## OsOCl2 in Immm
r²SCAN+rVV10 results
net spin moment: 0.00 μB per atom

## V2AlO4 in I41/amd, #141
r²SCAN+U results
net spin moment: 0.00 μB per atom

## SnMnSb2O8 in Cmmm, #65
DFT (r2SCAN) results
net spin moment: 0.00 μB per atom

## NiBa2O4 in I4/mmm, #139
DFT (r2SCAN) results
net spin moment: 0.11 μB per atom

## Cu3Sr2O5 in Cmmm, #65
DFT (r2SCAN) results
net spin moment: 0.00 μB per atom

## Fe7P6O24 in P-1, #2
r²SCAN+U results
net spin moment: 0.00 μB per atom

## VTi3La2O10 in I-4m2, #119
DFT (r2SCAN) results
net spin moment: 0.00 μB per atom

## perovskite MoCaO3
DFT (r2SCAN) results
net spin moment: 0.00 μB per atom